With r2SCAN+rVV10, we obtain for monoclinic C$_{7}$H$_{13}$NO$_{4}$ (space group Pc, #7) a distance to the next valence band of 0.00 eV. With r2SCAN+rVV10, we obtain for monoclinic Cs$_{2}$PbS$_{4}$Zn$_{2}$ (space group C2/m, #12) a distance to the next valence band of 0.75 eV. Calculations on monoclinic Nb$_{2}$O$_{15}$P$_{4}$ (space group P2$_{1}$, #4) with r2SCAN yield a distance to the next valence band of 0.00 eV. With r2SCAN, we obtain for cubic Br$_{8}$CaLi$_{6}$ (space group Fm$\bar{3}$m, #225) a distance to the next valence band of 0.00 eV. Calculations on monoclinic GaI$_{2}$K (space group Cm, #8) with r2SCAN+rVV10 yield a distance to the next valence band of 1.58 eV. Calculations on orthorhombic OSe$_{3}$Sn$_{4}$ (space group Pmn2$_{1}$, #31) with r2SCAN+rVV10 yield a distance to the next valence band of 0.00 eV. With r2SCAN, we obtain for B8 barium oxide a distance to the next valence band of 0.00 eV. With r2SCAN+rVV10, we obtain for Na3Nd2DyTe6 (space group C2/m) a distance to the next valence band of 0.00 eV. With r2SCAN+rVV10, we obtain for Li2BiSbTe4 (space group P2/m) a distance to the next valence band of 0.27 eV. With r2SCAN+rVV10, we obtain for hexagonal ScSe$_{2}$Tl (space group P6$_{3}$/mmc, #194) a distance to the next valence band of 0.83 eV. With r2SCAN, we obtain for orthorhombic B$_{3}$Ba$_{4}$KO$_{9}$ (space group Ama2, #40) a distance to the next valence band of 0.00 eV. With r2SCAN+rVV10, we obtain for trigonal CaCl$_{6}$ErK (space group P$\bar{3}$1c, #163) a distance to the next valence band of 0.00 eV. Calculations on monoclinic strontium aluminum fluoride (SrAlF$_{5}$) (space group C2/c, #15) with r2SCAN yield a distance to the next valence band of 0.00 eV. With r2SCAN, we obtain for AuAsOS (space group P21) a distance to the next valence band of 0.34 eV. With r2SCAN+rVV10, we obtain for triclinic C$_{20}$H$_{28}$Ag$_{2}$N$_{4}$O$_{10}$S$_{2}$ (space group P$\bar{1}$, #2) a distance to the next valence band of 0.29 eV. With r2SCAN+rVV10, we obtain for rhombohedral Br$_{6}$Li$_{2}$RbSc (space group R$\bar{3}$, #148) a distance to the next valence band of 0.00 eV. Calculations on cubic H$_{6}$Na$_{2}$Pd (space group Fm$\bar{3}$m, #225) with r2SCAN yield a distance to the next valence band of 0.00 eV. Calculations on monoclinic strontium tellurite (SrTeO$_{3}$) (space group C2, #5) with r2SCAN yield a distance to the next valence band of 0.01 eV. Calculations on triclinic C$_{10}$H$_{11}$BrN$_{3}$O$_{3}$Re (space group P$\bar{1}$, #2) with r2SCAN+rVV10 yield a distance to the next valence band of 0.00 eV. With r2SCAN+rVV10, we obtain for triclinic C$_{10}$H$_{8}$Cu$_{3}$I$_{3}$N$_{2}$S (space group P$\bar{1}$, #2) a distance to the next valence band of 0.01 eV. With r2SCAN, we obtain for FrTl(SeO4)2 (space group R-3) a distance to the next valence band of 0.00 eV. Calculations on K4SrSi3O9 (space group Ama2) with r2SCAN yield a distance to the next valence band of 0.00 eV. With r2SCAN+rVV10, we obtain for cubic BaCl$_{8}$Fr$_{6}$ (space group Fm$\bar{3}$m, #225) a distance to the next valence band of 0.00 eV. With r2SCAN+rVV10, we obtain for YScTe3 (space group P21/m) a distance to the next valence band of 0.03 eV. Calculations on ScVRh2Sb2 (space group Pmn21) with r2SCAN yield a distance to the next valence band of 0.17 eV. Calculations on orthorhombic Br$_{3}$CsIn$_{2}$ (space group Pmc2$_{1}$, #26) with r2SCAN+rVV10 yield a distance to the next valence band of 0.13 eV. With r2SCAN+rVV10, we obtain for orthorhombic Po$_{2}$Rb$_{3}$S$_{2}$Ta (space group Fmm2, #42) a distance to the next valence band of 0.35 eV. Calculations on monoclinic C$_{12}$H$_{14}$Cl$_{2}$N$_{2}$O$_{2}$ (space group C2/c, #15) with r2SCAN+rVV10 yield a distance to the next valence band of 0.14 eV. Calculations on Sr2ZrSnO6 (space group P21/c) with r2SCAN yield a distance to the next valence band of 0.00 eV. Calculations on monoclinic O$_{6}$Rb$_{2}$TeZn$_{2}$ (space group C2/m, #12) with r2SCAN yield a distance to the next valence band of 0.21 eV. Calculations on rhombohedral NdRbSeTe (space group R3m, #160) with r2SCAN+rVV10 yield a distance to the next valence band of 0.00 eV. Calculations on C12H21F2NO3S (space group P21) with r2SCAN+rVV10 yield a distance to the next valence band of 0.00 eV.